When a Nb dopant on a Si site in zincblende SiC (q = +1, no scattering by free electrons or holes) is calculated with HSE06 (partly with r2SCAN force constants) + T-matrix and Boltzmann transport (remark: the same calculation in r2SCAN missed its lab check on dopants that give free carriers; the defect's scattering is probably a little low; may not be converged in the phonon mesh; rough, as it's largely extrapolated to long waves; from a small supercell, whose images affect the defect strongly), the lattice thermal conductivity at 300 K for a defect concentration of 1 × 10²¹ cm⁻³ is 77.6 W m⁻¹ K⁻¹. When interstitial Mn in wurtzite AlN [P63mc] (charge +1, no free-carrier scattering, 1e20 defects/cm³) is calculated with r2SCAN + T-matrix and Boltzmann transport (remark: this method missed its lab check on dopants that give free carriers; the defect's scattering is probably a little low), the 300 K lattice thermal conductivity k_⊥c is 187 W m⁻¹ K⁻¹ and the lattice contribution to the thermal conductivity in the c direction at 300 K is 175 W m⁻¹ K⁻¹.